* a-Al₂O₃ (7.2 OH/nm²), surface Al atom (bonded to 4 O, and to F of the adsorbate; 2.4 Å below the adsorbate-free surface's top heavy atom) beside intact adsorbed MoF6, coverage 0.90 per nm²: r²SCAN ΔSCF on r²SCAN+rVV10 geometries (remark: its lab check passed, but had no case like this; one small patch, and a learned potential made the glass; the surface is metastable, as it has a lower form; includes a rearrangement of the slab; its calibration, in a metal, may not carry over; at best metastable, as a reacted form is lower; a bond of the surface opens) aluminum 2p3/2 ionisation energy referred to the adsorbate-free surface's vacuum level after calibration against a single measured line 80.20 eV